Calculations on C20H24CdCl2N8 in P-1 with r2SCAN+rVV10 yield an E_hull of 166 meV atom⁻¹, a cohesive energy of 4.73 eV per atom and a ρ of 1.67 g/cc.
With r2SCAN, we obtain for BaGa₂O₄ in Ama2, no. 40 a modulus of the gallium nuclear quadrupole coupling e²Qq/h of 8.18 MHz and a highest pure quadrupole resonance frequency of gallium of 4.21 MHz.
Calculations on Ti₂FePt₂CuAl₂ in P4̄m2, no. 115 with r2SCAN yield a d_NN(Ti–Fe) of 2.62 angstrom, a d_NN(Ti–Pt) of 2.62 angstrom, a d_NN(Cu–Al) of 2.64 angstrom, a d_NN(Fe–Al) of 2.64 angstrom and a d_NN(Pt–Al) of 2.64 angstrom.
Calculations on ordered Sr₀.₈Ca₀.₂ in R3̄m, no. 166 with r2SCAN yield a volume per atom of 54.2 A^3/atom.